When the (111) surface of TmIn3 in Pm-3m (5.3 Å film) is calculated with DFT (LDA), the average DOS within approximately ±0.2 eV of the Fermi level is 2.432 states/eV per atom, the spin polarisation of the electronic states near the Fermi level is -73.03 % and the largest local magnetic moment (spin contribution) is 1.370 Bohr magnetons.
When the (010) surface plane of RuRhPtAl3 in Amm2, no. 38 (t_film = 4.2 Å) is calculated with DFT (LDA), the average DOS within approximately ±0.2 eV of the Fermi level is 0.633 states/eV per atom.
When the (010) surface plane of W2CoNi in C2/m, no. 12 (t_film = 4.2 Å) is calculated with DFT-HSE06, the average DOS within approximately ±0.2 eV of the Fermi level is 0.464 states/eV per atom, the spin polarisation of the electronic states near the Fermi level is 13.04 % and the largest local magnetic moment (spin contribution) is 1.974 Bohr magnetons.
We ran DFT (LDA) on a slab cut parallel to the (110) plane of LiNi2Si (approx. thickness 10 Å, Cd instead of the outermost Li) and found that its average DOS within approximately ±0.2 eV of the Fermi level is 0.571 states/eV per atom.
We ran DFT-HSE06 on the (100) surface plane of Mn2Fe5Al in I4/mmm, no. 139 (t_film = 5.8 Å) and found that its average DOS within approximately ±0.2 eV of the Fermi level is 0.340 states/eV per atom, its spin polarisation of the electronic states near the Fermi level is -5.76 % and its largest local magnetic moment (spin contribution) is 3.758 Bohr magnetons.
We ran TM on the (100) surface plane of NbIr in Pmma, no. 51 (t_film = 6.8 Å) and found that its average DOS within approximately ±0.2 eV of the Fermi level is 1.187 states/eV per atom.
We ran DFT-r2SCAN on the (100) surface plane of Co2Ni in I4/mmm, no. 139 (t_film = 4.9 Å) and found that its average DOS within approximately ±0.2 eV of the Fermi level is 0.802 states/eV per atom, its spin polarisation of the electronic states near the Fermi level is -62.27 % and its largest local magnetic moment (spin contribution) is 2.022 Bohr magnetons.
We ran r²SCAN+rVV10 on the (10-11) surface plane of Pd2Ni3 in R-3m, no. 166 (t_film = 4.5 Å) and found that its average DOS within approximately ±0.2 eV of the Fermi level is 1.166 states/eV per atom, its spin polarisation of the electronic states near the Fermi level is -61.06 % and its largest local magnetic moment (spin contribution) is 0.993 Bohr magnetons.
We ran r²SCAN+rVV10 on a freestanding sheet of Hf2TaS3Te3 in Cm, no. 8 (2 layers thick) and found that its average DOS within approximately ±0.2 eV of the Fermi level is 0.402 states/eV per atom.
We ran DFT-PBEsol on the (10-10) surface plane of CoAl5 in P-3m1, no. 164 (t_film = 9.7 Å) and found that its average DOS within approximately ±0.2 eV of the Fermi level is 0.555 states/eV per atom, its spin polarisation of the electronic states near the Fermi level is -10.06 % and its largest local magnetic moment (spin contribution) is 0.643 Bohr magnetons.
We ran DFT-HSE06 on the (010) surface of TiRu6Al5 in Cmmm (12.7 Å film) and found that its average DOS within approximately ±0.2 eV of the Fermi level is 0.511 states/eV per atom.
We ran HSE12 on Mg2LaZn2 in I4/mmm, no. 139 and found that its average DOS within approximately ±0.2 eV of the Fermi level is 0.596 states/eV per atom.